DFT results

Calculations on C$_5$H$_6$O$_6$U (space group P2$_1$/c, monoclinic) with r2SCAN+rVV10 yield a bulk modulus B$_0$ of 21 GPa.
With r²SCAN, we obtain for Ru$_4$Al$_{13}$ (space group C2/m, monoclinic) a bulk modulus B$_0$ of 142 GPa.